HSE06 on r2SCAN geometries run on amorphous In2O3, In atom (bonded to 5 O; 3.16 Å from the defect) at an O vacancy holding two H (charge +2; as one H on metal and a hydroxyl; the missing O was bonded to 4 In; nearest metals In at 2.1 Å, In at 2.1 Å, In at 2.4 Å, In at 2.6 Å and In at 3.5 Å) (remark: such values missed their lab check, which had only other elements; a learned potential made the glass; the sign means little, as η is near 1) finished: quadrupole coupling C_Q of ¹¹⁵In = -197 MHz
harmonic transition-state theory on r2SCAN+rVV10//rev-vdW-DF2 run on decomposition of surface-bound TaI5 to surface-bound TaI4 and I on Si-terminated TaSi2(10-12) bearing an I precoverage of 6.5 per nm², in-plane cell area 1.53 nm² (remark: the same calculation in rev-vdW-DF2 missed its lab check on clean surfaces' barriers; the surface itself rearranges; the search may have missed a lower arrangement of the layer; the barrier may be too low, as DFT didn't follow the whole path; may be too fast, as any rise to the separated fragments isn't counted) finished: log10 of the reaction probability per collision from the gas (300 °C, if the layer doesn't block it) = -10.2
ωB97X-D3(BJ) run on product complex of the vapor-phase ligand redistribution TiHI3 + SiH4 → TiH2I2 + SiH3I, spin singlet finished: Si-I distance (bond that the reaction forms) = 2.46 Å, Si-I Mayer bond order (bond that the reaction forms) = 0.99
G0W0@ωB97X-D3(BJ)//ωB97X-D3(BJ) run on gaseous AlMe3(NHMe2), name: (dimethylamine)trimethylaluminium (remark: not checked against measurements) finished: binding energy of occupied level 8 (counted from the highest, with levels of like energy grouped) = 17.0 eV, binding energy of occupied level 9 (counted from the highest, with levels of like energy grouped) = 18.1 eV, binding energy of occupied level 10 (counted from the highest, with levels of like energy grouped) = 21.0 eV, binding energy of occupied level 11 (counted from the highest, with levels of like energy grouped) = 22.2 eV, binding energy of occupied level 12 (counted from the highest, with levels of like energy grouped) = 24.0 eV, binding energy of occupied level 13 (counted from the highest, with levels of like energy grouped) = 29.8 eV
collision-limit rate theory on ωB97M-V//ωB97X-D3(BJ) run on the gas-phase ligand exchange AlHF2 + BH3 → AlH2F + BH2F (remark: not checked against measurements; no saddle was found, and the real rate may be far lower; the pair may be trapped as a complex) finished: log10 of an upper bound on the rate constant in cm³ molecule⁻¹ s⁻¹ (100 °C, high-pressure limit) = -13.6, log10 of an upper bound on the rate constant in cm³ molecule⁻¹ s⁻¹ (200 °C, high-pressure limit) = -12.5, log10 of an upper bound on the rate constant in cm³ molecule⁻¹ s⁻¹ (300 °C, high-pressure limit) = -11.8, log10 of an upper bound on the rate constant in cm³ molecule⁻¹ s⁻¹ (400 °C, high-pressure limit) = -11.3
LDA run on Ruddlesden–Popper (RP) compound Sr5Hf4O13, SG Cmc2_1, σ = 0, a ≤ b on the ideal Ruddlesden-Popper cell, single domain, 0 K, constant-strain conditions (remark: not checked against measurements) finished: permittivity between fields of ±1 MV/cm (along b) = 26.6, polarization induced by 1 MV/cm (along b, in the stiffer sense) = 2.26 μC/cm², energy density stored at 1 MV/cm (along b, in the stiffer sense) = 1.13 J/cm³, polarization induced by 1 MV/cm (along b, in the softer sense) = 2.28 μC/cm², energy density stored at 1 MV/cm (along b, in the softer sense) = 1.14 J/cm³
PBEsol on HSE06 geometries run on HfSiO4 [I41/amd], yttrium-for-hafnium substitution neighboring a silicon-on-hafnium antisite defect, charge 0, spin 1/2, about Cs symmetry, nucleus: Si with 4 O at 1.59 to 1.65 Å, 3.1 Å from the atom with the most spin (remark: a lower, rearranged state exists; the isotropic part lacks core polarization) finished: isotropic ²⁹Si hyperfine coupling a = 6.01 MHz, axial ²⁹Si hyperfine coupling b (A∥ = a + 2b) = -0.14 MHz
PBEsol ΔSCF on r2SCAN+rVV10 geometries run on bare GaN(10-10), Si atom (in Cl4Si2; bonded to 2 Cl and Si, and to N of the surface; one of 2 alike) of reacted Si2Cl6 (split into Cl4Si2 (on Ga and N) and 2 × Cl (on Ga)), coverage 1.01 per nm² (remark: not checked against measurements; other products may be lower) finished: core-level Si 2p3/2 binding-energy shift (relative to Si bonded to 3 Cl and Si in gaseous Si2Cl6) = -1.66 eV
r2SCAN+rVV10 run on ZrO2:Sn (6.25 cat%) in the monoclinic P21/c phase, coherent with the (001) plane of the polar phase at 0% biaxial strain, in its own most stable orientation, one SQS supercell (Zr30Sn2O64) (remark: not checked against measurements) finished: mean static permittivity (at fixed strain) = 19.6, static permittivity normal to the film (at fixed strain, with its long axis along the film's normal and its twofold axis in the film's plane) = 16.3, mean optical permittivity = 4.90, lowest principal static permittivity (at fixed strain) = 16.0, middle principal static permittivity (at fixed strain) = 21.0, highest principal static permittivity (at fixed strain) = 21.8
r2SCAN on HSE06 geometries run on monoclinic ZrO2 [P21/c], Ni on Zr's site, charge -2, spin 1, about C1 symmetry, nucleus: O with 3 Zr at 2.11 to 2.21 Å and 1 Ni at 2.21 Å, 2.21 Å from the atom with the most spin (remark: in a test radical the isotropic part was over 25% off the all-electron value) finished: isotropic ¹⁷O hyperfine coupling a = -16.9 MHz, axial ¹⁷O hyperfine coupling b (A∥ = a + 2b) = -3.34 MHz
r2SCAN ΔSCF on r2SCAN+rVV10 geometries run on (0001)-oriented α-Al2O3 with its surface hydroxylated to 15.3 bridging OH per nm², surface Al atom (bonded to 5 O; 1.4 Å below the adsorbate-free surface's top heavy atom) beside the adsorbed product of the step O-H* + WCl5 → O-WCl4* + HCl, 0.73 nm⁻² coverage (remark: its lab check passed, but had no case like this; the product may have lower forms) finished: core-level Al 2p3/2 binding-energy shift (relative to the substrate's own line) = 0.51 eV, initial-state part of the Al 2p3/2 shift (relative to the substrate's own line) = 0.35 eV, final-state (screening) part of the Al 2p3/2 shift (relative to the substrate's own line) = 0.16 eV
r2SCAN+rVV10//rev-vdW-DF2 run on the reaction Al(CH2CHCH2)(CH3)2* → Al(CH2CHCH2)(CH3)* + CH3* on Al-terminated Ni2Al3(10-11) (remark: the same calculation in rev-vdW-DF2 missed its lab check) finished: activation barrier from the adsorbed reactant = 0.34 eV, energy of the transition state relative to the gas-phase reactant = -2.04 eV
HSE06 on r2SCAN+rVV10 geometries run on freestanding Hf0.5Zr0.5O2 membrane with (101) faces and 8 cation layers, derived from the polar oIII polymorph (Pca2_1), P along c, Hf and Zr ordered on alternate planes, 1 NH substituted for as many O per 37 Å² on each face (remark: not checked against measurements; it may have no barrier to the lower form; sensitive to the arrangement of H; only metastable) finished: vacuum level at the polarization's positive face minus that at its negative face = -1.69 eV
harmonic transition-state theory on r2SCAN+rVV10//rev-vdW-DF2 run on the reaction SiCl3CH3* → CH3* + SiCl3* on Co/Si-terminated CoSi2(110) (remark: the same calculation in rev-vdW-DF2 missed its lab check on barriers; a lower path, on which other bonds change too, may exist) finished: log10 of the forward rate constant in s⁻¹ (200 °C) = -5.6, log10 of the forward rate constant in s⁻¹ (300 °C) = -2.6, log10 of the forward rate constant in s⁻¹ (400 °C) = -0.4, log10 of the backward rate constant in s⁻¹ (300 °C, per site at unit coverages) = -7.0, log10 of the reaction probability per collision from the gas (300 °C) = -14.5
DD-PBE0 on HSE06 geometries run on rutile SnO2 [P42/mnm], Ga on Sn's site next to a vacancy of O, charge +2, spin 1/2, about Cs symmetry, nucleus: Sn with 6 O at 2.02 to 2.21 Å, 2.21 Å from the atom with the most spin (remark: the isotropic part lacks core polarization) finished: isotropic ¹¹⁹Sn hyperfine coupling a = 98.9 MHz, axial ¹¹⁹Sn hyperfine coupling b (A∥ = a + 2b) = 4.65 MHz
HSE06 on r2SCAN geometries run on amorphous Ga-Zn oxide (Ga:Zn = 1:2), Ga atom (neighbours O at 1.85, 1.90 and 1.92 Å; nearest metal Zn at 2.87 Å; 1.64 Å from the defect) with the most spin in its sphere at an O vacancy (charge +1; the missing O was bonded to 1 Ga and 2 Zn; nearest metals Ga at 1.6 Å, Zn at 1.9 Å, Zn at 2.1 Å, Ga at 2.9 Å and Zn at 3.4 Å) (remark: not checked against measurements; a learned potential made the glass; this method's Ga and In couplings were 30 to 70% too small in two measured radicals; the isotropic part lacks core polarization; this form is never the stable one in HSE06) finished: isotropic ⁶⁹Ga hyperfine coupling = 2540 MHz, principal ⁶⁹Ga hyperfine value (smallest in size) = 2462 MHz, principal ⁶⁹Ga hyperfine value (middle in size) = 2463 MHz, principal ⁶⁹Ga hyperfine value (largest in size) = 2696 MHz